DFT results

PET-OMat-S (machine-learned potential) predicts that intermetallic ZrTi2Ir in Ama2, #40 has a highest phonon frequency at q = 0 for the cell used in the calculation of 312.1 cm^-1.

HSE06 predicts that a (100) slab of intermetallic FePtNi (~8 Å thick, indexed on the ordered crystal's axes, outermost Fe replaced by Pd) has a work function of 4.82 eV.

BLYP gives intermetallic CoPdSn2 in P-3m1, #164 a near-Fermi-level density of states (DOS, window half-width ≈ 0.2 eV) of 0.551 states/eV per atom and an average vF of 6.464 10⁵ m/s.

rVV10 gives a sheet of Te2SeO7 in Pmn21 (1 layer) a me* of 1.49 m_0.

PBEsol+DMFT gives a (100)-oriented intermetallic Mn2Zn5 surface in C2/c, #15 (11.7 Å thick film) (remark: not the ground state) a maximum long-time d-shell magnetic moment in the paramagnetic phase of 3.276 Bohr magnetons and a max. instantaneous d moment of 3.439 Bohr magnetons.

r²SCAN predicts that a (10-10)-oriented intermetallic AgCuNiSn surface in R-3m, #166 (5.0 Å thick film) has a specific surface energy of 0.89 J m⁻².

vdW-DF-cx predicts that a (100) film of La2Rh2Pd (about 9 Å thick (on the ordered crystal's own axes), with Lu for the outermost La) has a work function of 3.46 eV.

SG4 gives Cd substituting for Au in Pt3Au in C2/m (1 in 9) (remark: doubtful: it includes the strain energy of another functional's geometry) a substitution energy of -0.83 eV.

r²SCAN gives a (100)-oriented intermetallic CaRhGa3 surface in I4mm, #107 (12.6 Å thick film) (remark: doubtful: the cell's symmetry or starting geometry may have kept it from a lower structure) a work function of 3.72 eV.

PBEsol gives intermetallic Co2NiCu in R3m, #160 a mean atomic volume of 10.6 Å^3/atom.

r2SCAN+D3(BJ)-ATM predicts that a (010)-oriented Sc6Sb5Se surface in C2/m, #12 (18.3 Å thick film) has a work function of 4.18 eV.

HSE06 gives the Si_P defect in magnesium indium phosphide (MgIn2P2) in P63/mmc, #194 (on 1 of 16 sublattice sites) a near-Fermi-level density of states (DOS, window half-width ≈ 0.4 eV) of 0.108 states/eV per atom.